Calculated properties

formula	symmetry	system	theory	result
TaNb3S8	P2/m	-1% biaxial strain in the (001) plane	PBE+D3(BJ)	theoretical band gap 0.00 eV
W3Mo2N5	Amm2, #38	-	PET-OMat-S (machine-learned potential)	formation energy -0.29 eV/atom